DFT results

Formula & Symmetry & Case & Method & Remark & Result \\
\hline
trigonal As1 Br6 Cd1 Tl1 & No. 149 & - & HISS+SOC & - & calculated band gap 3.24 eV \\
Fe3Ir8 & C2/m & - & HISS & - & density of states within about 0.4 eV of the Fermi level 0.424 states/eV per atom; spin polarisation near the Fermi level 5.63 %; largest spin moment on one atom 3.593 μB \\
rhombohedral Mg3 O4 Zn1 & No. 160 & Ag$_{Mg}$ (site 2 of 6), dopant: Ag, 5.56% & MVS & - & calculated widest gap near the Fermi level 2.791 eV; calculated gap between filled and empty levels 0.219 eV \\
Ba4PoI4 & C2/m & (001) surface, 10.4 Å film & r²SCAN & - & mean distance to the nearest neighbour 3.443 Å; distance between the film's outermost nuclei 8.420 Å; shortest distance between two atoms 3.365 Å \\
Cd2Zn2S3Se & P3m1 & - & r²SCAN & - & lattice constant a 4.022 Å; lattice constant c 13.28 Å \\
monoclinic Hf1 S3 Se1 Ta1 & No. 6 & sheet, 3 monolayers & LDA & doubtful & work function 5.43 eV \\
monoclinic Bi2 In2 S1 Te5 & No. 10 & - & rev-vdW-DF2 & - & energy of formation -0.24 eV/atom \\
monoclinic Ba3 Hg2 P4 & No. 12 & - & PBEsol & - & volume 26.7 Å³/atom \\
MnAl & I41/amd & (101) surface, 13.2 Å film & PET-OMat-S (machine-learned potential) & - & surface energy 2.09 J/m2 \\
Cs2K2CdP2 & R-3m & (11-20) surface, 5.8 Å film & PBEsol & - & electron affinity 1.46 eV \\
hexagonal Pb3 Sb1 Zr5 & No. 193 & neutral Zr$_{Pb}$, supercell of 36 atoms & HSE06 & - & density of states within about 0.4 eV of the Fermi level 0.453 states/eV per atom \\
cubic Ir1 Li1 Sb1 Sc1(110) & No. 216 & 11.3 Å thick & BLYP & - & work function 2.32 eV \\